Computed values

aqueous reaction H3PO4 + H4O7Si4 (SMILES O[Si]12O[SiH]3O[SiH](O[SiH](O3)O1)O2) → H7O11PSi4 (SMILES O=P(O)(O)O[Si]1(O)O[SiH]2O[SiH](O)O[SiH](O2)O1), non-ionized species at 1 mol·L⁻¹ in pure water, solvent not modeled explicitly by LC-ωPBE-D3(BJ)/SMD//B3LYP-D4 (remark: checked against only a few measurements) -> reaction Gibbs energy Δ_rG at 25 °C -52.5 kJ/mol
H2O + Hf(OH)3(OHfF3) → HfF3(OH) + Hf(OH)4 (in water), non-ionized species at 1 mol·L⁻¹ in pure water, solvent not modeled explicitly by LC-ωPBE-D3(BJ)/SMD//B3LYP-D4 (remark: checked against only a few measurements) -> reaction Gibbs energy Δ_rG at 25 °C 10.4 kJ/mol